Experiment gives NaClO4 (Cmcm) a formation enthalpy of -383.3 kJ/mol (298 K).
Q: What does PBE0 give for NaClO4 [P-43m]?
A: The formation energy is -0.50 eV atom⁻¹.

Q: What does DFT (r2SCAN) give for TlCu₂VO₄ [P4₂/nmc]?
A: The formation energy is -1.48 eV atom⁻¹.

Task: estimate the DFT (r2SCAN) result for TlPbI₃ [Cmcm].
Answer: formation energy -0.77 eV atom⁻¹

Task: estimate the hybrid DFT (HSE06) result for Cs₂ThF₆ [Fm-3m].
Answer: formation energy -3.59 eV atom⁻¹

Q: What does DFT (r2SCAN) give for V₂SiO₄ [P-3m1]?
A: The formation energy is -2.54 eV atom⁻¹.

Q: What does r2SCAN+rVV10 give for Tl₂Au₂P₂Se₆ [C2/m]?
A: The formation energy is -0.25 eV atom⁻¹.

Task: estimate the DFT (r2SCAN) result for RbFeCr₂O₈ [C2/m].
Answer: formation energy -1.89 eV atom⁻¹

Q: What does DFT (r2SCAN) give for Sc₂FeGa₈ [P4/mmm]?
A: The formation energy is -0.41 eV atom⁻¹.